According to PET-OMat-S+D3(BJ) (machine-learned potential), KCaBr3 [Cmcm] has a volume of 31.6 Å³/atom.